DFT results

| Crystal | System | Method | Result |
|---|---|---|---|
| CdF2(111) | top Cd atom (originally bonded to 7 F) carrying 2 hfac (the surface has 2 F fewer), 1.50 nm^2 surface supercell | r2SCAN+rVV10 | Bader charge of the Cd atom 1.52 e; total Bader charge of the ligands -1.53 e; outward displacement of the Cd atom 0.18 Å; length of the Cd atom's shortest bond to the surface 2.26 Å; number of the Cd atom's remaining bonds to the surface 5 |
| CuAu-ordered GaAlAs2 | Cd substitutional on Al, alloy with ordered site occupancies | DFT (r2SCAN) | Bader charge of the Cd atom (defect charge 0) 0.53 e; Bader charge of the Cd atom (defect charge -1) 0.52 e |